## amorphous In-Ga-Zn oxide (In:Ga:Zn = 2:3:1), Ga atom (bonded to 5 O; 3.98 Å from the defect) at interstitial H (charge -1; as H on metal; nearest metals Ga at 1.7 Å, Zn at 1.8 Å, Ga at 2.7 Å, Ga at 3.1 Å and In at 3.2 Å)
LAK on r2SCAN geometries results
remark: such values missed their lab check; a learned potential made the glass; usually not the lowest form at this charge; the sign means little, as η is near 1
nuclear quadrupole coupling constant C_Q of ⁷¹Ga: 7.0 MHz